First-principles data

Within r2SCAN+U, Zn2CrV3O8 (space group R-3) is found to have a net magnetic moment of 0.2 μB per atom.